Calculated properties

[GGA-PBEsol] Zr2Ge (space group No. 129) (remark: without LO-TO splitting): highest Γ-point phonon frequency = 253 cm^-1
[PET-MAD-S 1.6 (machine-learned potential)] Ti3Pd5 (space group No. 123), under biaxial strain of -1.6% in the (110) plane: volume per atom = 15.1 Å³/atom
[r²SCAN] Sc2SbTe (space group No. 123): ab-plane ρ × λ = 17.67 10⁻¹⁶ Ω m², ρλ along the c-axis = 17.50 10⁻¹⁶ Ω m², total energy with respect to the R-3m structure = 5.94 meV per atom
[MACE-MPA-0 (machine-learned potential)] LuScTi4Co6 (space group I4/mmm): volume per atom = 14.2 Å³/atom
[r²SCAN] La6Cu3Ni (space group No. 38), under uniaxial strain of +0.5% in the [010] direction: volume per atom = 26.8 Å³/atom
[rVV10] MoN2F4 (space group No. 2), under uniaxial strain of -0.8% in the [100] direction: lowest optical phonon frequency at Γ (imaginary shown as negative) = 29.72 cm^-1
[HSE12s] Pd2Ni4ZnCd5 (space group I4/mmm), at 6 GPa: theoretical band gap E_g = 0.00 eV
[HSEsol] In3RhGa2 (space group No. 71): theoretical band gap E_g = 0.00 eV
[WC] NbVRh4Sn2 (space group No. 65) (remark: not the ground state): net magnetization = 0.23 Bohr magnetons per atom
[DFT-LDA] ordered PbGe0.25Sn0.75 (space group No. 38): theoretical band gap E_g = 0.00 eV
[DFT-LDA] MgZr2Ge (space group No. 123): volume per atom = 18.6 Å³/atom
[evGW@r2SCAN] Mg2ZnCd3Se4Te2 (space group No. 8): theoretical band gap E_g = 2.14 eV
[r²SCAN] ordered Mg0.5Hg0.5S (space group No. 160), pressure: 1 GPa: cell parameter a = 4.086 Å, c-axis length = 19.84 Å, mass per unit volume = 5.020 g/cm^3, average nearest-neighbor distance = 2.466 Å, smallest first-neighbour distance of mercury = 2.542 Å, maximum first-shell bond length around mercury = 2.549 Å
[r²SCAN] Zr2Co2FeNi (space group No. 12): formation energy per atom = -0.27 eV/atom
[r2SCAN+SOC] In2Ga2N3Sb (space group No. 160), pressure: 16 GPa: volume per atom = 15.2 Å³/atom
[GGA-PBEsol] Sr2FeO2F2 (space group No. 139), under uniaxial strain of -3.6% in the [110] direction (remark: doubtful; without LO-TO splitting): highest Γ-point phonon frequency = 551 cm^-1
[revTPSS] CsZnInBr4Cl2 (space group No. 5) (remark: doubtful: it includes the strain energy of another functional's geometry): enthalpy of mixing ΔH_mix from the P312 end members CsZnInCl6 and CsZnInBr6 = 0.284 meV per atom
[HSE] LaAuGa6 (space group P4/mmm), at 20 GPa: volume per atom = 16.8 Å³/atom
[r²SCAN] Sc2YAl2N5 (space group No. 160): lowest optical phonon frequency at Γ (imaginary shown as negative) = 113.2 cm^-1, average electronic part of the relative permittivity = 8.122, directionally averaged long-wavelength refractive index = 2.850
[revPBE0] fluorite-type BaBr2 (space group Fm-3m): theoretical band gap E_g = 6.54 eV
[HSE] La2Pd4Pt3AuAg2 (space group No. 6): formation energy per atom = -0.74 eV/atom
[GGA-PBEsol] Mg2Hg4Te5Se (space group No. 8): bulk modulus B = 41 GPa
[HSE] NBT (NaBiTi2O6) (space group No. 12): volume per atom = 15.3 Å³/atom
[optB88-vdW] ZrIrZnIn (space group No. 216), under uniaxial strain of -1% in the [110] direction: DOS within ~0.2 eV of E_F = 0.265 states/eV per atom, average band velocity magnitude at E_F = 2.723 10⁵ m/s, E_strain = -0.063 meV per atom, uniaxial stress (tension positive) = 0.017 GPa